Ta5MoIr6 [Amm2], far pair; DFT-HSE06 (remark: doubtful: it includes the strain energy of another functional's geometry); energy change ΔE on forming the pair from isolated defects: 0.162 eV
LiW15 [R-3m], close pair; GFN1-xTB (tight binding) (remark: doubtful: it includes the strain energy of another functional's geometry); energy change ΔE on forming the pair from isolated defects: 0.442 eV
Ca3Zr3Te3S2O16 [P1], middle pair; DFT-PBEsol; energy change ΔE on forming the pair from isolated defects: -0.166 eV
K5SrNa2Ag4As4 [P1], middle pair; DFT-r2SCAN (remark: doubtful: the reference from which the result counts may be unsound); energy change ΔE on forming the pair from isolated defects: -0.051 eV
Cd4P7Te [P1], close pair; r²SCAN-L (remark: doubtful: it includes the strain energy of another functional's geometry); energy change ΔE on forming the pair from isolated defects: -1.527 eV
Ta2Sn4Pt2PSe15 [P3m1], far pair; rVV10 (remark: doubtful: the reference from which the result counts may be unsound); energy change ΔE on forming the pair from isolated defects: 0.210 eV
SnPt7Al4 [Cm], close pair; HISS (remark: doubtful: it includes the strain energy of another functional's geometry); energy change ΔE on forming the pair from isolated defects: 1.441 eV
Ir3Rh15Al16Ga2 [C2/m], close pair; DFT-HSE06 (remark: doubtful: it includes the strain energy of another functional's geometry); energy change ΔE on forming the pair from isolated defects: 0.004 eV